- the gas-phase dissociation VCl2⁻ → VCl⁻ + Cl: ωB97M-V//ωB97X-D3(BJ) (remark: not checked against measurements) dissociation energy D_0 5.13 eV
- gas-phase dissociation TeMe(vinyl)⁺ → TeMe⁺ + C2H3: ωB97M-V//ωB97X-D3(BJ) (remark: not checked against measurements) dissociation energy D_0 3.27 eV
- the gas-phase dissociation IrCl2(OH)⁻ → IrCl(OH)⁻ + Cl: ωB97M-V//ωB97X-D3(BJ) (remark: not checked against measurements) dissociation energy D_0 3.22 eV
- O atom loss from gas-phase SO2(OH)⁻ to give SO(OH)⁻: ωB97M-V//ωB97X-D3(BJ) (remark: not checked against measurements) dissociation energy D_0 5.99 eV
- gas-phase dissociation InMe3(py)⁺ → InMe3 + pyridine⁺, py: pyridine: ωB97M-V//ωB97X-D3(BJ) (remark: not checked against measurements) dissociation energy D_0 2.68 eV
- gas-phase dissociation InMe(NiPr2)⁺ → In(NiPr2) + CH3⁺: ωB97M-V//ωB97X-D3(BJ) (remark: not checked against measurements) dissociation energy D_0 4.99 eV
- gas-phase dissociation Ni(CO)3(NMe3)⁺ → Ni(CO)2(NMe3) + CO⁺: ωB97M-V//ωB97X-D3(BJ) (remark: not checked against measurements; the double hybrid and the other functionals disagree) dissociation energy D_0 8.65 eV
- gas-phase dissociation ZnCpCl⁺ (rearranged) → ZnCl + Cp⁺: ωB97M-V//ωB97X-D3(BJ) (remark: not checked against measurements) dissociation energy D_0 2.69 eV